Simulation summary

PET-MAD-S 1.6 (machine-learned potential) predicts that Pt₅CuP in P4/mmm (remark: without LO-TO splitting) has a highest phonon wavenumber at q = 0 (without LO–TO splitting) of 328 cm⁻¹. SevenNet-l3i5 (machine-learned potential) predicts that HgMgSeTe in Pmn2₁ (remark: without LO-TO splitting) has a highest phonon wavenumber at q = 0 (without LO–TO splitting) of 266 cm⁻¹. PET-MAD-S 1.6+D3(BJ) (machine-learned potential) gives HgZnSSe in R3m (-1.5% biaxial strain parallel to (0001)) (remark: without LO-TO splitting) a highest phonon wavenumber at q = 0 (without LO–TO splitting) of 280 cm⁻¹. SevenNet-l3i5 (machine-learned potential) gives Hg₄S₃Se in P3m1 (remark: without LO-TO splitting) a highest phonon wavenumber at q = 0 (without LO–TO splitting) of 260 cm⁻¹. PET-OMAD-S+D3(BJ) (machine-learned potential) predicts that Hg2PbSiP4 in I-4 (remark: without LO-TO splitting) has a highest phonon wavenumber at q = 0 (without LO–TO splitting) of 454 cm⁻¹. MACE-MPA-0 (machine-learned potential) predicts that GeMn₂F₆ in P3̄1m (remark: without LO-TO splitting) has a highest phonon wavenumber at q = 0 (without LO–TO splitting) of 356 cm⁻¹. r2SCAN+D3(BJ) predicts that CTe2 in Pbcn (at 1.5 GPa) (remark: without LO-TO splitting) has a highest phonon wavenumber at q = 0 (without LO–TO splitting) of 1125 cm⁻¹. EAM (force field) predicts that dhcp Al (under biaxial strain of +2.25% in the (0001) plane, other dimensions fixed) (remark: without LO-TO splitting) has a highest phonon wavenumber at q = 0 (without LO–TO splitting) of 301 cm⁻¹. r²SCAN predicts that MnFe2Al3 in P4/mmm (remark: doubtful: it relaxed to a cell whose proportions differ from the given one's by over 8%; without LO-TO splitting) has a highest phonon wavenumber at q = 0 (without LO–TO splitting) of 365 cm⁻¹. SevenNet-l3i5 (machine-learned potential) predicts that MgAl₂SiO₆ in R3 (remark: without LO-TO splitting) has a highest phonon wavenumber at q = 0 (without LO–TO splitting) of 744 cm⁻¹. SevenNet-l3i5 (machine-learned potential) predicts that Cd₃SnSi₂O₈ in C2/m (remark: without LO-TO splitting) has a highest phonon wavenumber at q = 0 (without LO–TO splitting) of 863 cm⁻¹. MACE-MPA-0 (machine-learned potential) predicts that Ba2IrZnSe6 in Fm-3m (remark: without LO-TO splitting) has a highest phonon wavenumber at q = 0 (without LO–TO splitting) of 197 cm⁻¹. PET-OMat-S (machine-learned potential) gives Ag₄NiIn₃ in P2/m (remark: without LO-TO splitting) a highest phonon wavenumber at q = 0 (without LO–TO splitting) of 183 cm⁻¹. MACE-MPA-0 (machine-learned potential) gives InAl₂Sb₃ in Imm2 (+0.75% [010]/[100] shear strain) (remark: without LO-TO splitting) a highest phonon wavenumber at q = 0 (without LO–TO splitting) of 286 cm⁻¹. GFN1-xTB (tight binding) gives TiNbS in P4/nmm (remark: doubtful: it relaxed to a cell whose proportions differ from the given one's by over 8%; without LO-TO splitting) a highest phonon wavenumber at q = 0 (without LO–TO splitting) of 350 cm⁻¹. LDA gives Ba₂RuHgN in P4/mmm (remark: without LO-TO splitting) a highest phonon wavenumber at q = 0 (without LO–TO splitting) of 745 cm⁻¹. GGA-PBEsol gives Na₂InBO₄ in I4̄ (remark: without LO-TO splitting) a highest phonon wavenumber at q = 0 (without LO–TO splitting) of 839 cm⁻¹. MACE-MPA-0 (machine-learned potential) gives CaLa₂GeO₆ in R3̄ (remark: without LO-TO splitting) a highest phonon wavenumber at q = 0 (without LO–TO splitting) of 610 cm⁻¹. GGA-PBEsol predicts that ZnInPTe in R3m (remark: without LO-TO splitting) has a highest phonon wavenumber at q = 0 (without LO–TO splitting) of 321 cm⁻¹. PET-OMat-S (machine-learned potential) gives TaTi₅O₁₂ in C2/m (remark: without LO-TO splitting) a highest phonon wavenumber at q = 0 (without LO–TO splitting) of 765 cm⁻¹. MACE-MPA-0 (machine-learned potential) gives Hf₄Pd in I4/mmm (remark: without LO-TO splitting) a highest phonon wavenumber at q = 0 (without LO–TO splitting) of 143 cm⁻¹. HSE gives CaSiSe3 in Pm-3m (remark: without LO-TO splitting) a highest phonon wavenumber at q = 0 (without LO–TO splitting) of 194 cm⁻¹. rVV10 predicts that Hf₆CoSe₂ in P6̄2m (remark: without LO-TO splitting) has a highest phonon wavenumber at q = 0 (without LO–TO splitting) of 222 cm⁻¹. PET-OMat-S (machine-learned potential) gives half-Heusler MgCuSb in F4̄3m (+3% biaxial strain parallel to (001)) (remark: without LO-TO splitting) a highest phonon wavenumber at q = 0 (without LO–TO splitting) of 221 cm⁻¹.